First-principles data

| Compound | Symmetry | System | Method | Remark | Result |
|---|---|---|---|---|---|
| amorphous SiO₂ surface with 1.4 free OH/nm² | - | etch step (*O)3Si(OH) + HF(g) + HF(g) → (*O)2SiF(OH) + *OH + HF(g) (HF breaking the Si-O back bond, with a second HF as the proton's relay), reaction site: Si, initial bonds to O: 1.62, 1.64, 1.64 and 1.66 Å, bond broken: 1.66 Å, cell area: 1.45 nm² | transition-state theory on HSE06-D3(BJ)//r2SCAN+rVV10 | r2SCAN+rVV10 missed its lab check on barriers; a higher saddle may lie on the way; one patch of a glass that a learned potential made; one site of one small amorphous model; other bonds change too; the surface is metastable, as it has a lower form | log10 of the rate constant of crossing the barrier in s⁻¹ (from the adsorbed state, 25 °C) -12.0; log10 of the rate constant of crossing the barrier in s⁻¹ (from the adsorbed state, 250 °C) -1.9; log10 of the rate constant of crossing the barrier in s⁻¹ (from the adsorbed state, 600 °C) 3.5 |
| bare a-InGaZnO₄ surface | - | Cl atom (bonded to Si) of intact adsorbed SiH2Cl2, adsorbed at an areal density of 0.86/nm² | r2SCAN ΔSCF on r2SCAN+rVV10 geometries | its lab check passed, but had no case like this; one small patch, and a learned potential made the glass; at best metastable, as a reacted form is lower | core-level Cl 2p3/2 binding energy (from the vacuum level of the adsorbate-free surface, calibrated to one measured line) 206.74 eV |
| SiO2 on Si(001) | - | O atom (bonded to 1 Si at 1.55 Å; 2.9 Å from the defect's centre; 3.7 Å into the amorphous SiO2 from the interface) at a Si dangling bond (backed by three O) with added O (charge -1; 3.0 Å into the amorphous SiO2 from the interface) in a stack | r2SCAN ΔSCF on HSE06 geometries | atoms' shifts narrowly missed their lab check; one small model of the interface; a bond of the stack has broken | core-level O 1s binding-energy shift (relative to the same atom without the defect) -4.08 eV |
| As substituting for Si at the Σ5 (310)[001] symmetric tilt grain boundary in diamond-cubic Si | - | charge +1, one solute atom per 0.94 nm² | HSE06 | not checked against measurements; no finite-size charge correction | segregation energy from a substitutional site in bulk Si (negative if bound) (most stable site) -0.13 eV |
| CHCHCHCHCCHC* + O* -> CCHCHCHCCHC* + OH* on Ni (111) | - | - | rev-vdW-DF2 | this method missed its lab check | activation barrier from the separately adsorbed reactants 1.21 eV |
| bare Cu(111) | - | reaction Hf(NMe2)4 → C8H23HfN4* + H* (by C-H scission; Hf(NMe2)4 = tetrakis(dimethylamido)hafnium) at a full inhibitor layer of trichloro(propyl)silane (bound by Si(nPr)Cl3 → SiC3H7Cl2* + Cl*; 2.0 per nm²), less one molecule per cell,, 1.48 nm² cell | optB88-vdW//r2SCAN+rVV10 | not checked against measurements; the inhibitors move aside, over an unknown barrier | transition-state energy (relative to the separated reactants) -0.79 eV; activation barrier (from the adsorbed state) 0.75 eV; reaction energy (from the separated reactants to the adsorbed products) -1.40 eV |
| a single Ru adatom on W(110) with In in a quarter of its top layer | - | - | r2SCAN+rVV10 | not checked against measurements; the added element's arrangement is assumed | hopping diffusion barrier in the easiest direction 1.839 eV; barrier for exchange with a surface atom 2.080 eV |
| the gas-phase silylation SiH2Cl2 + SiH2Cl2 → SiHCl2SiHCl2 + H2 | - | - | transition-state theory with Eckart tunneling on ωB97M-V//ωB97X-D3(BJ) | not checked against measurements | log10 of the reaction probability per collision (100 °C, high-pressure limit) -43.3; log10 of the reaction probability per collision (200 °C, high-pressure limit) -35.3; log10 of the reaction probability per collision (300 °C, high-pressure limit) -29.9; log10 of the reaction probability per collision (400 °C, high-pressure limit) -26.2 |
| gas-phase dissociative electron attachment e⁻ + WO(NMe2) → WO + NMe2⁻ | - | - | CCSD(T)//ωB97X-D3(BJ) | not checked against measurements; a ground state's spin is unsure | thermochemical threshold energy at 0 K 2.93 eV |
| pair of neutral Cu and Ga atoms in vacuum | - | ΔE = E_pair − ΣE_atom, lowest electronic state identified | scalar-relativistic r2SCAN | not checked against measurements | interaction energy (0.25 Å apart) 9294.7 eV; interaction energy (0.3 Å apart) 6071.0 eV; interaction energy (0.35 Å apart) 4103.8 eV; interaction energy (0.4 Å apart) 2760.3 eV; interaction energy (0.45 Å apart) 1918.0 eV; interaction energy (0.5 Å apart) 1378.8 eV |
| hexagonal rhenium diboride | - | - | PBEsol | not checked against measurements | Fermi surface area summed over both spins 28.3 Å⁻²; mean Fermi velocity 8.30 ×10⁵ m/s; density of states at the Fermi level 0.211 states/(eV atom) |
| aqueous cleavage of the Si-C bond of Si(OH)3-C≡CH (a cluster model of a low-k film, as made or after a plasma) by F⁻ | - | 1 M etchant, 3 more waters treated explicitly, associative channel, distinct from the lowest-lying path found | LC-ωPBE-D3(BJ)/SMD//B3LYP-D4 | this method missed its lab check | Gibbs energy barrier at 25 °C (largest rise from the reactants or any minimum reached first) 71.2 kJ/mol |
| wurtzite GaN with Sr on 12.5% of the cation sites and Ge on 12.5% of the cation sites | - | stress-free, one quasi-random Ga36Sr6Ge6N48 cell | r2SCAN | the same calculation in r2SCAN+rVV10 missed its lab check | optical permittivity perpendicular to c 5.82; optical permittivity along c 5.88 |
| diamond-cubic Ge | Fd-3m | interstitial H | r2SCAN with HSE06 band edges | an unsure finite-size correction; this method missed its lab check on levels | zero phonon line (electron capture at charge 0) 0.52 eV; relaxation energy (electron capture at charge 0) 0.99 eV |
| iridium (Ir) | Fm3̄m, #225 | one chlorine atom captured by a single vacancy, equilibrated vacancies, P_HCl = P_H₂ = 1 bar, provided no compound phase forms | r2SCAN+rVV10 on rescaled r2SCAN geometries | not checked against measurements | log10 of the solubility in Cl atoms per host atom (100 °C) -74.9; log10 of the solubility in Cl atoms per host atom (400 °C) -43.3; log10 of the solubility in Cl atoms per host atom (800 °C) -28.5 |
| zinc-blende InAs | F-43m | vacancy on As's site, charge +1, no free-carrier scattering | HSE06 (partly with r2SCAN force constants) + T-matrix and Boltzmann transport | the same calculation in r2SCAN missed its lab check on dopants that give free carriers; the defect's scattering is probably a little low; a lower structure may have been missed; this charge state may not be the stable one | threshold defect concentration (lowering the lattice thermal conductivity at 300 K by 10%) 1.5e+18 cm⁻³; threshold defect concentration (lowering the lattice thermal conductivity at 300 K by 50%) 3.1e+19 cm⁻³ |
| aqueous oxidation of the Si-H bond of Si-H on the dimer of a nine-atom cage cut from Si(100) and capped with H (a cluster model of silicon) by H2O2 | - | microsolvated by 3 additional H2O, c(etchant) = 1 mol/L, oxidation in multiple steps | ωB97M-V/SMD//B3LYP-D4 | this method missed its lab check | Gibbs energy barrier at 25 °C (largest rise from the reactants or any minimum reached first) 139.6 kJ/mol; log10 of the Eyring rate per bond in s⁻¹ (25 °C, 1 mol/L of etchant) -11.7; log10 of the second-order Eyring rate constant per bond in L mol⁻¹ s⁻¹ (25 °C, dilute limit) -11.7 |
| splitting of a free NbF₂Cl₂ molecule into neutral NbF₂Cl and Cl fragments | - | - | PBE0-D3(BJ)//ωB97X-D3(BJ) | not checked against measurements | bond dissociation energy at 0 K 4.09 eV |
| Mg on Hf's site in a stack of monoclinic HfO2(001) between Ti3AlC(001) electrodes | - | 2.9 Å from the electrode's outer plane at interface 1, at a site bonded to 6 O, 7.5×10¹³ per cm² | PBEsol | one site in one model; the oxide holds a little charge at the Fermi level; only its sign was checked against measurements | shift of the electron barrier (positive if the effective work function rises) 0.25 eV |
| dissociation of SiH₄* into SiH₃* and H* on the Si-terminated C54 TiSi₂(111) surface precovered with 17.6 Ti atoms/nm² | - | surface cell area 1.36 nm² | harmonic transition-state theory on optB88-vdW//rev-vdW-DF2 | the same calculation in rev-vdW-DF2 missed its lab check on clean surfaces' barriers; the program warned about an electronic state; the saddle is mainly another motion than the bond's breaking | log10 of the reaction probability per collision from the gas (300 °C) 0.0 |
| splitting of chemisorbed HCN into adsorbed CN and a hydrogen adatom on Al-terminated RuAl(100) | - | - | harmonic transition-state theory on r2SCAN+rVV10//rev-vdW-DF2 | the same calculation in rev-vdW-DF2 missed its lab check on barriers; the saddle has no imaginary mode on a rigid slab | log10 of the forward rate constant in s⁻¹ (200 °C) 2.0; log10 of the forward rate constant in s⁻¹ (300 °C) 4.1; log10 of the forward rate constant in s⁻¹ (400 °C) 5.6; log10 of the backward rate constant in s⁻¹ (300 °C, per site at unit coverages) 4.6; log10 of the reaction probability per collision from the gas (300 °C) -0.1 |
| wurtzite AlN with Zr on 18.8% of the cation sites and compensating vacancies on 6.25% of the cation sites | - | stress-free, one quasi-random Al36Zr9N48 cell, lowest unconstrained path found for polarization reversal in 48 formula units | r2SCAN | not checked against measurements | switching barrier 54.1 meV per formula unit |
| gas-phase dissociative ionization e⁻ + SiCl(OMe) → SiCl + OCH3⁺ (rearranged) + 2 e⁻ | - | - | B2GP-PLYP-D3(BJ)//ωB97X-D3(BJ) | not checked against measurements | thermochemical threshold energy at 0 K 11.97 eV |
| the reaction SiCl2N(CH3)2* → N(CH3)2* + SiCl2* on Co/Si-terminated CoSi(100) | - | - | harmonic transition-state theory on optB88-vdW//rev-vdW-DF2 | the same calculation in rev-vdW-DF2 missed its lab check on barriers | log10 of the forward rate constant in s⁻¹ (200 °C) 5.0; log10 of the forward rate constant in s⁻¹ (300 °C) 6.6; log10 of the forward rate constant in s⁻¹ (400 °C) 7.6; log10 of the backward rate constant in s⁻¹ (300 °C, per site at unit coverages) 10.7 |